DFT results

1. orthorhombic (Pca2_1) Hf0.5Zr0.5O2(001) ferroelectric capacitor with N-terminated ZrN(111) electrodes at zero bias, 8 cation planes thick, ordered alloy, rock-salt ZrN strained to fit the film, abrupt single-domain model, polarization counted from cubic fluorite, at the interface that the polarization points toward: r2SCAN+rVV10 (remark: not checked against measurements; the electrode is strained by up to 6.7%; an electrode reconstructed; the film reconstructed here) number of contacts per unit area between film O and electrode Zr atoms 5.0 per nm², d_min(O_film–Zr_electrode) 2.01 Å, mean contact distance between the film's oxygen and the electrode's zirconium atoms 2.16 Å, number of contacts per unit area between film Zr and electrode N atoms 3.8 per nm², d_min(Zr_film–N_electrode) 2.07 Å, mean contact distance between the film's zirconium and the electrode's nitrogen atoms 2.12 Å